First-principles data

- F⁻-mediated splitting of SiF3-OSi(OH)3 (SiO2 model cluster) at its Si–O bond under aqueous conditions, 2 additional explicit water molecules, 1 M etchant, associative mechanism: ωB97M-V/C-PCM//B3LYP-D4 (remark: this method missed its lab check; no saddle was found, so a constrained structure stands in for it) Gibbs free energy change at 25 °C from the separated reactants to transition state 1 (Si-F bond-forming step) -0.4 kJ/mol
- HF-assisted oxidation by H2O2 in water of the Si-Ge bond in a SiH3-GeH3 cluster representing SiGe, 3 additional explicit water molecules, 1 M preassociated etchant, stepwise oxidation: ωB97M-V/SMD//B3LYP-D4 (remark: this method missed its lab check; in ωB97M-V/SMD it lies below a neighboring minimum, so is no barrier from that side) ΔG‡(TS1) relative to separated reactants (Si–O formation + 4 H transfers, 25 °C) 102.7 kJ/mol
- H3O⁺-assisted cleavage of the Zr–O bond by HF in water for the ZrF3-OZr(OH)3 cluster model of ZrO2, route starting with metal binding of the new group, in 1 M pre-associated etchant with 3 extra explicit solvent waters: PBE0-D3(BJ)/SMD//B3LYP-D4 (remark: this method missed its lab check; includes the metal's uptake of water; the metal may hold too few waters; forms with a further bridge, which can be much lower, were left out) Gibbs free energy difference ΔG at 25 °C of transition state 1 (Zr-F formation accompanied by H transfer) with respect to the sum of the isolated reactants -72.9 kJ/mol, Gibbs free energy of the intermediate (bond intact, new non-water ligand on the metal) relative to the separated reactants at 25 °C -140.4 kJ/mol, ΔG of TS2 vs. separated reactants (Zr–O cleavage, 25 °C) -96.9 kJ/mol